| crystal | symmetry | observed | method | formation energy [eV/atom] |
|---|---|---|---|---|
| tetragonal W4MoO12 | I4/mmm | - | r²SCAN | -2.08 |
| VO2(B) | - | VO2 (P21/c): formation enthalpy = -2.49 eV/atom (298 K) | r²SCAN+U | -2.46 |